DFT results

Calculations on triclinic C₁₂H₁₁NO₂S (space group P1̄, no. 2) with r2SCAN+rVV10 yield an unsigned quadrupole coupling constant (QCC) of S of 39.1 MHz and a S NQR frequency ν_NQR (highest line) of 21.6 MHz.
With r2SCAN, we obtain for tetragonal La₄Ge₂Bi (space group I4̄2d, no. 122) an unsigned quadrupole coupling constant (QCC) of Ge of 24.7 MHz, a Ge NQR frequency ν_NQR (highest line) of 3.84 MHz, a V_zz(Bi) of 15.7 ×10²¹ V/m², a Bi-site field-gradient asymmetry parameter of 0.00, an unsigned quadrupole coupling constant (QCC) of Bi of 161 MHz and a Bi NQR frequency ν_NQR (highest line) of 26.8 MHz.